formula; space group; theory; remark; maximum atomic magnetic moment μ_max [Bohr magnetons]; magnetization [T]; abs((N_↑ − N_↓)/(N_↑ + N_↓)) at EF [%]; E(lowest non-FM order) − E(FM) [meV per magnetic atom]
Ag3Zn4F12; Im-3; r2SCAN+rVV10; the magnetic order is undecided; 0.23; 0.05; 100; 0.0